HSE06 on r2SCAN geometries run on amorphous InGaZnO4, H atom (of a hydroxyl; nearest O at 0.985 and 1.74 Å; its O has Ga at 1.90 Å (which has 4 O), In at 2.29 Å (5 O)) at interstitial H (charge +1; as a hydroxyl; nearest metals Ga at 2.4 Å, Zn at 2.5 Å, In at 2.7 Å, Ga at 2.8 Å and In at 3.1 Å) (remark: such values missed their lab check, which had only other elements; a learned potential made the glass) finished: ²H quadrupolar coupling constant (C_Q) = 0.232 MHz, η_Q = 0.10